At the transition-state theory on rev-vdW-DF2//r2SCAN+rVV10 level, the reaction O-SiMe(OMe)2* + H2O → O-SiMe(OH)(OMe)* + MeOH (co-reactant's ligand exchange; following O-H* + SiMe(OMe)3 → O-SiMe(OMe)2* + MeOH; the grafted Si is bonded to one O of the surface) on (101) face of α-cristobalite (SiO2) bearing 4.9 single silanols (≡Si–OH) per square nanometre (simulation cell of area 1.63 nm²) (remark: r2SCAN+rVV10 missed its lab check on barriers; a higher saddle may lie on the way) shows a log10 k for the surface reaction of the adsorbed reactant (k in s⁻¹, 300 °C) of 1.9 and a log10 k for the surface reaction of the adsorbed reactant (k in s⁻¹, 400 °C) of 3.2.
According to r2SCAN+rVV10, a shorted capacitor of polar (Pca21) ZrO2 (111) between Ru(0001) electrodes (6 cation planes thick, hcp Ru strained to fit the film, abrupt single-domain model, polarization counted from cubic fluorite, with 1/2 N added for each outermost cation at its top interface, polarized away from the top interface, planes counted from the interface that the polarization points away from) (remark: not checked against measurements) has an average atoms-in-molecules (AIM) charge per cation in cation layer 1 of 2.64 e, an average atoms-in-molecules (AIM) charge per cation in cation layer 2 of 2.68 e, an average atoms-in-molecules (AIM) charge per cation in cation layer 3 of 2.68 e, an average atoms-in-molecules (AIM) charge per cation in cation layer 4 of 2.68 e, an average atoms-in-molecules (AIM) charge per cation in cation layer 5 of 2.68 e and an average atoms-in-molecules (AIM) charge per cation in cation layer 6 of 2.53 e.